DFT results

a-InGaZnO₄ cooled at a rate of 3 × 10¹² K/s, O atom (bonded to 2 In and 2 Ga; 3.98 Å from the defect) at interstitial H (charge -1; as a hydroxyl; nearest metals Ga at 2.4 Å, Ga at 2.4 Å, Zn at 2.5 Å, In at 3.1 Å and In at 3.2 Å) / r²SCAN (remark: not checked against measurements; a learned potential made the glass; metals trap two of the electrons, and in HSE06 such forms are almost never as stable as charge +1; includes a lasting rearrangement of the glass; without the cell's charged background, about 0.2 eV higher per unit of positive charge; with the core hole its sign may differ) / ΔEB(O 1s, initial state) with respect to the pristine-film O average: 0.02 eV / initial-state O 1s core-level shift (CLS) from the same atom's binding energy in the pristine structure: -0.40 eV